| crystal | space group | case | functional | remark | result |
|---|---|---|---|---|---|
| gas-phase reaction ZnHI → ZnI + H | - | - | a collision-limit estimate on ωB97M(2)//PBE0-D3(BJ) | not checked against measurements | log10 of an upper bound on the high-pressure rate constant in s⁻¹ at 200 °C -19.1; log10 of an upper bound on the high-pressure rate constant in s⁻¹ at 300 °C -12.9; log10 of an upper bound on the high-pressure rate constant in s⁻¹ at 400 °C -8.5 |
| Pca2₁ Hf0.5Zr0.5O2 with In on 12.5% and Ta on 12.5% of the cation sites | - | stress-free, one quasi-random Hf12Zr12In4Ta4O64 cell, uniform polarization reversal with oxygen crossing the cation planes, through Pbcm | r2SCAN+rVV10 | - | mean displacement of the anion sublattice relative to the cation sublattice 0.697 Å; mean effective charge of an anion over its switching displacement -2.03 e |
| amorphous InGaZnO4 | - | Ga atom (bonded to 4 O; 2.65 Å from the defect) at an O vacancy (charge 0; the missing O was bonded to 1 In, 1 Ga and 1 Zn; nearest metals Zn at 1.7 Å, Ga at 1.7 Å, In at 2.5 Å, Ga at 2.6 Å and In at 2.9 Å) | HSE06 on r2SCAN geometries | such values missed their lab check; a learned potential made the glass; includes a lasting rearrangement of the glass | ⁷¹Ga C_Q 20.0 MHz |
| gas-phase reaction WOCl4(C2H4) → WOCl4 + C2H4 | - | - | PBE0-D3(BJ) | this method missed its lab check; a ligand is only loosely held | bond-breaking enthalpy at 298 K 25.3 kJ mol⁻¹; reaction entropy ΔSr (298 K, 1 bar) 137 J/(mol K) |
| HF + Ge(OH)(GeH3)(SiH3)2 reaction yielding GeH4 + GeF(OH)(SiH3)2 in water | - | undissociated molecules at 1 mol/L in pure water, no explicit solvent | ωB97M-V/C-PCM//B3LYP-D4 | checked against only a few measurements | reaction free energy at 25 °C -41.6 kJ mol⁻¹ |
| C2H6 adsorbed on Si-terminated C49-TiSi2(021) (axes a < c < b) | - | - | r2SCAN+rVV10//rev-vdW-DF2 | the same calculation in rev-vdW-DF2 missed its lab check | adsorbate binding energy (negative = attractive) -0.20 eV; ΔE_form (ref. CH4(g) and H2(g)) 0.60 eV |
| CCCC* → 2 C2* on the Si-terminated IrSi(011) surface (b < a < c) | - | - | harmonic transition-state theory on optB88-vdW//rev-vdW-DF2 | the same calculation in rev-vdW-DF2 missed its lab check on barriers | decadic logarithm of the forward rate coefficient in s⁻¹ at 200 °C -4.2; decadic logarithm of the forward rate coefficient in s⁻¹ at 300 °C -1.3; decadic logarithm of the forward rate coefficient in s⁻¹ at 400 °C 0.7; log10 of the reverse rate constant in s⁻¹ at 300 °C, per site at unit coverages 3.0 |
| Al(Me-amd)(CH3)2 adsorbed on Al/Co-terminated CoAl(110) | - | Me-amd: N,N'-dimethylacetamidinate | rev-vdW-DF2 | this method missed its lab check on binding energies; a bond is so stretched that an adsorbate may be little more than its pieces | adsorption free energy in the harmonic approximation at 200 °C and 10 Pa -0.41 eV; adsorption free energy in the harmonic approximation at 300 °C and 10 Pa -0.08 eV; adsorption free energy in the harmonic approximation at 400 °C and 10 Pa 0.25 eV |
| bare TiN(100) | - | reaction HfCp2Me2 → C12H15Hf* + H* (by C-H scission, with the H going to the surface's N; HfCp2Me2 = bis(cyclopentadienyl)dimethylhafnium), 1.16 nm² cell | RPBE//r2SCAN+rVV10 | not checked against measurements | reaction energy to the adsorbed products, relative to the separated reactants 1.68 eV |
| intermediate in the aqueous cleavage of the Si-Si bond of Si(OH)F2-SiH3 (a cluster model of silicon) by water | - | 3 further explicit waters, in pure water, associative path; at this point: adduct | B3LYP-D4/C-PCM | - | Si–Si distance to the leaving group 2.348 Å |
| bare (110)-oriented molybdenum surface | - | ordered monolayer of the thiol C11H24S (R-SH → RS* + ½ H2, R = undecyl), 3.58 molecules per nm², 1 per cell | optB88-vdW on rev-vdW-DF2 geometries | not checked against measurements; noisy by about 0.05 eV | bare-substrate work function 4.85 eV |
| the aqueous cleavage of the Si-O bond of Si(OH)F2-OSiH3 (a cluster model of SiO2) by acid hydrolysis with H3O⁺ | - | 3 further explicit waters, etchant at 1 mol/L, associative path | ωB97M-V/SMD//B3LYP-D4 | this method missed its lab check; probably too high, as the hydronium must stay beside the bond | electronic complexation energy (reactant complex minus separated reactants) -29.3 kJ mol⁻¹; electronic energy of TS1 (Si–O bond formation) relative to the isolated reactants -15.3 kJ mol⁻¹; ΔE_elec of the first intermediate (adduct) vs. separated reactants -20.0 kJ mol⁻¹; electronic energy of TS2 (H transfer) relative to the separated reactants 8.4 kJ mol⁻¹; E_elec rel. to isolated reactants (2nd intermediate, adduct) 3.6 kJ mol⁻¹; relative electronic energy of TS3 (H transfer, separated reactants set to zero) 5.3 kJ mol⁻¹ |
| α-cristobalite SiO2(101) surface with 4.9 single silanol groups per nm² | - | C atom (in C6H14O3V; bonded to 3 H and C; one of 4 alike) of the adsorbed product of the step O-H* + VO(OiPr)3 → O-VO(OiPr)2* + iPrOH, coverage 0.61 per nm² | r2SCAN on r2SCAN+rVV10 geometries | the product may have lower forms | Q_Bader of C (ground state) 0.03 e; Bader charge on C in the core-hole state, including the charge of the hole -1.10 e; change in adsorbate Bader electron population from the ground state to the core-hole state (overestimates electron transfer) 0.09; CLS_max − CLS_min for C 1s over like atoms (initial state) 0.18 eV |
| SiF2CH3 on the Ni/Si-terminated NiSi(010) surface (b < a < c setting) | - | - | RPBE//rev-vdW-DF2 | the same calculation in rev-vdW-DF2 missed its lab check | ΔE_form (ref. CH4(g), SiH4(g), HF(g), H2(g)) -2.23 eV |
| c-silicon | - | Si–Au complex (Si_i–Au_Si), charge -1, atom: Si with 1 Au at 2.33 Å and 6 Si at 2.52 to 2.61 Å, part of the defect | HSE06 ΔSCF on r2SCAN geometries | such values missed their lab check; one k-point can split like atoms by about 0.3 eV; the frozen core may make Si's shifts 10 to 20% too large | Si 2p core-electron binding energy shift (ΔCEBE) relative to the pristine lattice -0.24 eV |
| wurtzite AlN | P63mc | interstitial H, in its lowest form at each charge | HSE06 | not checked against measurements | lowest of the three principal elastic dipole components, charge +1, Fermi level pinned to the VBM (positive = lattice dilation) 3.4 eV; intermediate principal value of the elastic dipole tensor (positive = expansive) for charge state +1, Fermi level at the VBM 3.4 eV; largest principal value of the elastic dipole tensor in charge state +1 with the Fermi level at the VBM (positive for lattice expansion) 13.4 eV |
| decomposition of surface-bound SiH(CH3)3 to surface-bound Si(CH3)3 and H on Ir(111) with 11.6 coadsorbed F atoms per nm² | - | 1.03 nm² cell | harmonic transition-state theory on rev-vdW-DF2 | this method missed its lab check on clean surfaces' barriers; an adsorbed state may be short-lived; may be too fast, as any rise to the separated fragments isn't counted | decadic logarithm of the forward rate coefficient in s⁻¹ at 200 °C 10.7; decadic logarithm of the forward rate coefficient in s⁻¹ at 300 °C 10.7; decadic logarithm of the forward rate coefficient in s⁻¹ at 400 °C 10.8 |
| first intermediate in the aqueous cleavage of the Si-N bond of Si(NHSiH3)3-NH2 (a cluster model of silicon nitride) by OH⁻ with N(CH3)4⁺ | - | 3 further explicit waters, etchant at 1 mol/L, its parts already together, associative path; at this point: adduct | ωB97M-V/SMD//B3LYP-D4 | - | WBI(Si–N_leaving) 0.69; IAO net charge q(Si) of the central atom 1.68 e; leaving N atom charge (IAO) -0.98 e; Si-O WBO (newly formed bond) 0.47 |
| O3 on fluorinated m-HfO2(001) (7.6 bridging F/nm²) | - | coverage 0.95 per nm², intact | ωB97M-V//r2SCAN+rVV10 | not checked against measurements; one of several forms of this termination; the surface is metastable, as it has a lower form | electronic adsorption energy ΔE_ads, exothermic negative -0.57 eV |
| a shorted capacitor of wurtzite AlN (0001) between Pt(111) electrodes | - | 6 cation planes thick, fcc Pt strained to fit the film, abrupt single-domain model | TASK on r2SCAN+rVV10 geometries | the same calculation in r2SCAN+rVV10 missed its lab check; the film is so thin that its interfaces distort its middle; an electrode reconstructed; includes any change in the interface's bonding | electron barrier with polarization pointing away from the electrode minus that with it pointing toward the electrode -0.04 eV |
| non-crystalline Ga2O3 | - | O atom (bonded to 3 Ga at 1.85 to 1.99 Å) (the higher in coupling of 2 such), defect-free, quenched sample 3 | r²SCAN | such values missed their lab check; a learned potential made the glass | ¹⁷O NMR quadrupolar coupling parameter C_Q 4.75 MHz; ηQ 0.46 |
| polar orthorhombic (Pca21) Hf0.5Zr0.5O2 with Ge on 6.25% of the cation sites | - | (001) film at -1% biaxial strain, one quasi-random Hf15Zr15Ge2O64 cell, uniform polarization reversal with the polar and spacer layers swapping roles | r2SCAN+rVV10 | this method missed its lab check; real films switch at far lower fields | ideal coercive field from the steepest point of the switching energy profile, forward 10.5 MV/cm; intrinsic switching field from the maximum slope of the energy path, backward 10.1 MV/cm |
| reactant adduct in the vapor-phase protolysis step HfCl4 + H2O2 → Hf(OOH)Cl3 + HCl | - | singlet | ωB97M-V//ωB97X-D3(BJ) | not checked against measurements | 298 K enthalpy referenced to the isolated reactants -62.7 kJ mol⁻¹ |
| a parallel bilayer of GaSe-type AlS on H-MoTe2 midway between AbA BccB and AbA CaaC stacking | - | sites lettered from the bottom, anions in capitals, strained to a common lattice | optB86b-vdW | not checked against measurements | potential step (top vacuum minus bottom vacuum) 48.1 mV |